Simulation summary

crystal & space group & method & result \\
\hline
RhAgRb$_{2}$Cl$_{6}$ & Fm$\bar{3}$m & OFR2 & volume 24.4 Å³ per atom \\
GaCu$_{2}$Co$_{2}$Sb & P$\bar{6}$m2 & MACE-MPA-0 (machine-learned potential) & formation energy 0.03 eV per atom \\